Calculated properties

Nb3Ru2CuSn3 (Cc), (130) surface by DFT (r2SCAN) (remark: may be polar) → surface energy 1.9 J m⁻²